r²SCAN+D3(BJ) predicts that SnHf3S8 (P2/m) has a mean layer spacing of 5.909 angstrom.